Q: What does r2SCAN meta-GGA give for ordered InAs₀.₆₂₅Sb₀.₃₇₅ (R3m) (remark: metallic, and in good metals electrons carry most of the heat; the lattice part leaves out scattering by electrons, so may be too high)?
A: The minimum optical phonon frequency ω_min at the Γ point (imaginary modes negative) is 20.51 1/cm, the average lattice thermal conductivity at room temperature is 10.20 W m⁻¹ K⁻¹, the lattice thermal conductivity perpendicular to the c axis at room temperature is 10.82 W m⁻¹ K⁻¹, the κ_L,c(300 K) is 8.958 W m⁻¹ K⁻¹ and the isotopically pure lattice thermal conductivity κ_pure at room temperature, averaged over x, y and z is 10.23 W m⁻¹ K⁻¹.